Computed values

Within optPBE-vdW, rhombohedral cobalt rhodium chloride (CoRhCl6) [R-3] is found to have a density of states within about 0.2 eV of the Fermi level of 0.914 states/eV per atom, a spin polarisation near the Fermi level of -30.03 % and a largest spin moment on one atom of 2.442 μB. trigonal gallium bismuth sulfide (Ga2Bi2S5) [P-3m1] was studied in LAK, where its density of states within about 0.2 eV of the Fermi level equals 0.134 states/eV per atom. Within DFT (r2SCAN), tetragonal Mn-Fe-Pt-Ga compound MnFePt4Ga2 [P4/mmm] is found to have a density of states within about 0.2 eV of the Fermi level of 0.409 states/eV per atom, a spin polarisation near the Fermi level of -50.79 %, a largest spin moment on one atom of 4.036 μB and an orbital moment of the most magnetic element of 0.041 μB. Within MN15-L, orthorhombic InB3N3P [Amm2] (at 6 GPa) is found to have a density of states within about 0.2 eV of the Fermi level of 0.277 states/eV per atom. rhombohedral Co-Ni-Al compound Co2NiAl5 [R-3m] was studied in DFT-PBEsol, where its density of states within about 0.2 eV of the Fermi level equals 0.831 states/eV per atom, its spin polarisation near the Fermi level equals -49.48 % and its largest spin moment on one atom equals 1.269 μB. HfTa2SiC4 [P3m1] was studied in DFT (LDA), where its density of states within about 0.2 eV of the Fermi level equals 0.540 states/eV per atom. Within DFT (r2SCAN), tetragonal scandium manganese iron carbide (ScMnFe2C) [P4/mmm] is found to have a density of states within about 0.2 eV of the Fermi level of 0.571 states/eV per atom, a spin polarisation near the Fermi level of -13.36 % and a largest spin moment on one atom of 3.138 μB. Ag3SH2 [Immm] was studied in vdW-DF-cx (remark: doubtful: it relaxed to a cell whose proportions differ from the given one's by over 8%), where its density of states within about 0.2 eV of the Fermi level equals 0.177 states/eV per atom. Within DFT-PBEsol, Cs2Lu2Bi2S [I4/mmm] (+2.4% uniaxial strain along [100], other dimensions held) is found to have a density of states within about 0.2 eV of the Fermi level of 0.294 states/eV per atom, an energy relative to the unstrained cell of 5.191 meV/atom and a uniaxial stress, positive in tension of 1.933 GPa. Within DFT (r2SCAN), rhombohedral Co-Cu-Al compound Co3CuAl3 [R3m] is found to have a density of states within about 0.2 eV of the Fermi level of 0.498 states/eV per atom, a spin polarisation near the Fermi level of -41.02 % and a largest spin moment on one atom of 2.040 μB. Within DFT (r2SCAN), Mn2CuGa [P4/mmm] is found to have a density of states within about 0.2 eV of the Fermi level of 0.460 states/eV per atom, a mean Fermi velocity of 5.644 10⁵ m/s, a spin polarisation near the Fermi level of -20.87 % and a largest spin moment on one atom of 3.701 μB. tetragonal Mn-Fe-Pd-Pt compound MnFe2PdPt2 [P4mm] (on the lattice of MnFe2PdNi2) was studied in DFT (LDA), where its density of states within about 0.2 eV of the Fermi level equals 1.122 states/eV per atom, its spin polarisation near the Fermi level equals 16.81 % and its largest spin moment on one atom equals 2.562 μB. Within DFT-PBEsol, anti-CdI2-type Ti2O (-1% uniaxial strain along [1-100]) is found to have a density of states within about 0.2 eV of the Fermi level of 0.362 states/eV per atom, a mean Fermi velocity of 3.733 10⁵ m/s, an energy relative to the unstrained cell of 1.105 meV/atom and a uniaxial stress, positive in tension of -2.780 GPa. Within DFT-PBEsol, orthorhombic Zr-Pd-Pt compound ZrPd7Pt [Imm2] is found to have a density of states within about 0.2 eV of the Fermi level of 0.920 states/eV per atom. orthorhombic Ir-Ni-Cu-Al compound Ir2NiCuAl6 [Amm2] (at 10 GPa) was studied in BEEF-vdW, where its density of states within about 0.2 eV of the Fermi level equals 0.317 states/eV per atom. CoGaGe [P4/nmm] was studied in rSCAN, where its density of states within about 0.2 eV of the Fermi level equals 0.307 states/eV per atom, its spin polarisation near the Fermi level equals 15.43 % and its largest spin moment on one atom equals 0.694 μB. Within WC, Y3GeN [Pm-3m] is found to have a density of states within about 0.2 eV of the Fermi level of 0.554 states/eV per atom. trigonal SnGe2STe2 [P-3m1] (at 2 GPa) was studied in r2SCAN-L (remark: doubtful), where its density of states within about 0.2 eV of the Fermi level equals 0.049 states/eV per atom. trigonal lithium technetium fluoride (Li2TcF6) [P-3m1] was studied in DFT (r2SCAN) (remark: doubtful: the average over energy may be far from the value at the Fermi level itself, and can even change the other way), where its density of states within about 0.2 eV of the Fermi level equals 1.758 states/eV per atom. Within SG4, monoclinic gold indium phosphide (AuIn4P2) [C2/m] (on the lattice of AuSn4P2) is found to have a density of states within about 0.2 eV of the Fermi level of 0.399 states/eV per atom. Within DFT (r2SCAN), tetragonal strontium palladium zinc germanide (Sr2Pd3ZnGe4) [P-4m2] (+1% uniaxial strain along [001]) is found to have a density of states within about 0.2 eV of the Fermi level of 0.430 states/eV per atom, an energy relative to the unstrained cell of 0.526 meV/atom and a uniaxial stress, positive in tension of 0.669 GPa. Within DFT (r2SCAN), orthorhombic Ti-Au-Al-Ga compound Ti2Au2Al3Ga [Fmmm] is found to have a density of states within about 0.2 eV of the Fermi level of 0.462 states/eV per atom. Within GAM, trigonal Ru-Ni-Co compound RuNi3Co2 [P3m1] is found to have a density of states within about 0.2 eV of the Fermi level of 1.445 states/eV per atom, a spin polarisation near the Fermi level of -50.19 % and a largest spin moment on one atom of 1.864 μB. orthorhombic Hf-Ti-In compound Hf2Ti2In [Pmmm] was studied in DFT-PBEsol, where its density of states within about 0.2 eV of the Fermi level equals 1.200 states/eV per atom. rhombohedral Sn4C3O [R-3m] was studied in hybrid DFT (HSE06), where its density of states within about 0.2 eV of the Fermi level equals 0.185 states/eV per atom. Within DFT-PBEsol, cubic Zn6SnSiNF [F-43m] (remark: doubtful) is found to have a density of states within about 0.2 eV of the Fermi level of 0.296 states/eV per atom. Ni2In-type MnFeGe [P63/mmc] (+3% uniaxial strain along [1-100]) was studied in BEEF-vdW, where its density of states within about 0.2 eV of the Fermi level equals 0.708 states/eV per atom, its spin polarisation near the Fermi level equals -10.56 % and its largest spin moment on one atom equals 2.839 μB. Within DFT-PBEsol, cubic Nb-Ni compound NbNi7 [Fm-3m] (remark: doubtful) is found to have a density of states within about 0.2 eV of the Fermi level of 1.332 states/eV per atom, a spin polarisation near the Fermi level of -13.37 % and a largest spin moment on one atom of 0.197 μB. Within DFT (LDA), eta-AuSn4 [Ccce] (+3% uniaxial strain along [010], other dimensions held) is found to have a density of states within about 0.2 eV of the Fermi level of 0.441 states/eV per atom. hexagonal scandium nickel boride (ScNi3B2) [P6/mmm] was studied in vdW-DF2, where its density of states within about 0.2 eV of the Fermi level equals 0.735 states/eV per atom, its shear modulus (Hill average) equals 83.38 GPa, its Young's modulus (Hill average) equals 217.2 GPa, its elastic constant C11 equals 271.4 GPa, its elastic constant C12 equals 125.0 GPa and its elastic constant C13 equals 141.7 GPa. CoPd2Zn [P4mm] was studied in MVS, where its density of states within about 0.2 eV of the Fermi level equals 0.639 states/eV per atom, its mean Fermi velocity equals 3.619 10⁵ m/s, its spin polarisation near the Fermi level equals -51.67 % and its largest spin moment on one atom equals 1.949 μB. Within DFT-PBEsol, ZrPt3 [I4/mmm] is found to have a density of states within about 0.2 eV of the Fermi level of 0.444 states/eV per atom, a mean Fermi velocity of 4.158 10⁵ m/s, a shear modulus (Hill average) of 106.2 GPa, a Young's modulus (Hill average) of 278.4 GPa, an elastic constant C11 of 341.1 GPa and an elastic constant C12 of 198.5 GPa.